Computed values

| Formula | Functional | H(products) − H(reactants) at 298 K [kJ/mol] |
|---|---|---|
| the gas-phase insertion SiH(CH3)3 + SiHCl → CH3SiH(CH3)SiHClCH3 | r²SCAN-D4//ωB97X-D3(BJ) | -209.4 |